LDA predicts that a bilayer of WSiGeN4 (N-Ge-N-W-N-Si-N from the bottom) on WSiGeN4 (N-Si-N-W-N-Ge-N from the bottom) in AbBcBbA AbBcBbA stacking (sites labeled bottom to top, uppercase for anions and lowercase for cations) (remark: not checked against measurements) has an energy vs. the AbBcBbA BcCaCcB stacking of 47.03 meV per unit cell and an interlayer spacing d (between the facing atomic planes) of 3.541 Å.